First-principles data

[r2SCAN+rVV10] (101) face of α-cristobalite (SiO2) bearing 4.9 single silanols (≡Si–OH) per square nanometre, reaction O-AlMe2* + H2O2 → O-AlMe(OMe)* + H2O (oxidant's insertion; following O-H* + AlMe3 → O-AlMe2* + CH4; the grafted Al is bonded to one O and one OH of the surface), 1.63 nm² surface cell (remark: not checked against measurements): reactant Ead (negative for exothermic adsorption) = -0.90 eV, net energy change from isolated reactants to isolated products = -4.29 eV, net energy change for adsorption plus surface reaction, starting from separated reactants and excluding product desorption = -4.91 eV, desorption energy of the gaseous byproduct = 0.62 eV